{"compound": "CMgZr3", "space_group": "Pm-3m, cubic", "method": "r2SCAN", "energy of formation [eV/atom]": -0.41}
{"compound": "Co3FeZr4", "space_group": "I4/mmm, tetragonal", "method": "r2SCAN", "interband ε2 (0.5 eV)": 26, "interband ε2 (0.75 eV)": 16, "interband ε2 (1 eV)": 15, "interband ε2 (1.25 eV)": 13, "interband ε2 (1.5 eV)": 14, "interband ε2 (2 eV)": 20}
{"compound": "Nb2NiSi2", "space_group": "Immm, orthorhombic", "method": "r2SCAN", "mean Bader charge (Nb) [e]": 1.05, "mean Bader charge (Ni) [e]": -0.81, "mean Bader charge (Si) [e]": -0.64}
{"compound": "Ba3Pt2Sb4", "space_group": "C2/m, monoclinic", "method": "r2SCAN+rVV10", "colour CIELAB (L*)": 70, "colour CIELAB (a*)": 4, "colour CIELAB (b*)": -3, "colour CIELAB (C*)": 5}
{"compound": "BaPbSn", "space_group": "P3m1, trigonal", "method": "r2SCAN", "distance to the next valence band [eV]": 0.88}
{"compound": "P4V7", "space_group": "C2/m, monoclinic", "method": "r2SCAN", "resistivity times mean free path along worst axis [×10⁻¹⁶ Ω m²]": 21.5}
{"compound": "Ga4In2Sr3", "space_group": "C2/m, monoclinic", "method": "r2SCAN", "absorption of a small sphere in water (400 to 700 nm) [μm²/μm³]": 15, "absorption of a small sphere in water (700 to 1350 nm) [μm²/μm³]": 5.1}
{"compound": "GeSc6Sn2", "space_group": "P-62m, hexagonal", "method": "r2SCAN", "states at Fermi level with spin-orbit coupling [per eV per atom]": 0.39}
{"compound": "CoZn13", "space_group": "C2/m", "method": "r2SCAN", "energy of formation [eV/atom]": -0.05}
{"compound": "PYZr", "space_group": "I4/mmm, tetragonal", "method": "r2SCAN", "plasma frequency [eV]": 3.68, "rms Fermi velocity [×10⁵ m/s]": 4.05, "resistivity times mean free path [×10⁻¹⁶ Ω m²]": 16.4, "lowest plasma frequency [eV]": 2.44, "highest plasma frequency [eV]": 4.17, "resistivity times mean free path along best axis [×10⁻¹⁶ Ω m²]": 13.3}
{"compound": "BaCuSF", "space_group": "P4/nmm", "method": "r2SCAN", "bulk modulus [GPa]": 67}
{"compound": "MnNpS5Sn2", "space_group": "Cmc21, orthorhombic", "method": "r2SCAN+rVV10", "calculated least direct gap [eV]": 0.86, "calculated band gap with spin-orbit coupling [eV]": 0.67}
{"compound": "Y2RuSn2", "space_group": "Ibam", "method": "r2SCAN", "electrons per atom (filled shells, Y 4d)": 2.0, "band centre from the Fermi level (filled shells, Y 4d) [eV]": -2.01, "electrons per atom (filled shells, Ru 4d)": 7.5, "band centre from the Fermi level (filled shells, Ru 4d) [eV]": -2.15, "electrons per atom (filled shells, Sn 5s)": 1.4, "band centre from the Fermi level (filled shells, Sn 5s) [eV]": -7.54}
{"compound": "Be22Re", "space_group": "Fd-3m, cubic", "method": "r2SCAN", "colour CIELAB (L*)": 78, "colour CIELAB (a*)": -4, "colour CIELAB (b*)": 5, "colour CIELAB (C*)": 6}
{"compound": "EuPtGe", "space_group": "P213", "method": "r2SCAN", "states at the Fermi level [per eV per atom]": 0.46}
{"compound": "LaSbY", "space_group": "I4/mmm, tetragonal", "method": "r2SCAN+rVV10", "field gradient Vzz (Sb) [×10²¹ V/m²]": 0.76, "field gradient's asymmetry (Sb)": 0.00, "quadrupole coupling size (Sb) [MHz]": 10.0, "highest NQR line (Sb) [MHz]": 3.01}
{"compound": "Ga7Zn3", "space_group": "C2/m, monoclinic", "method": "r2SCAN", "volume [Å³/atom]": 17.2}
{"compound": "Ba2Ga4PdPt3", "space_group": "P-4m2, tetragonal", "method": "r2SCAN", "interband ε2 (3 eV)": 8.3, "interband ε2 (5 eV)": 5.4}
{"compound": "RuTa", "space_group": "Pmma, orthorhombic", "method": "r2SCAN", "nearest neighbours (Ta–Ru) [Å]": 2.63}
{"compound": "K3La2YSe6", "space_group": "C2/m", "method": "r2SCAN+rVV10 shifted to the HSE06 gap", "refractive index at long wavelengths": 2.25, "electronic permittivity": 5.06, "refractive index at 589 nm": 2.39, "birefringence at long wavelengths": 0.125, "birefringence at 589 nm": 0.167, "Abbe number": 11}
{"compound": "La3ScAu2", "space_group": "Ibam", "method": "r2SCAN", "unscreened plasma energy of free electrons [eV]": 2.73, "least unscreened plasma energy over polarisations [eV]": 2.28, "lowest plasmon [eV]": 10.99, "plasmonic quality −ε1/ε2 at 633 nm": 0.26, "sunlight absorbed by an opaque piece [%]": 41, "daylight through a 10 nm film [%]": 26}
{"compound": "O24P6SbTi3V2", "space_group": "R3, rhombohedral", "method": "r2SCAN+U", "mean Bader basin volume (Ti) [Å³]": 7.4, "mean Bader basin volume (V) [Å³]": 11.7, "mean Bader basin volume (Sb) [Å³]": 16.0, "mean Bader basin volume (P) [Å³]": 2.8, "mean Bader basin volume (O) [Å³]": 15.1}
{"compound": "Cu2Si2Tm", "space_group": "I4/mmm, tetragonal", "method": "r2SCAN", "mean Bader charge (Tm) [e]": 1.65, "mean Bader charge (Cu) [e]": -0.32, "mean Bader charge (Si) [e]": -0.50}
{"compound": "Cs2RuBr5Cl", "space_group": "I4mm", "method": "HSE06", "calculated least direct gap [eV]": 1.71}